DFT results

[HSE06] bismuth indium sulfide Bi3In5S12 (C2/m): high-frequency relative permittivity = 8.44, refractive index (RI) = 2.90, refractive index anisotropy (Δn) = 0.207, reflectance in the transparent region below the gap = 0.238, electronic polarizability volume = 80.0 Å³ per formula unit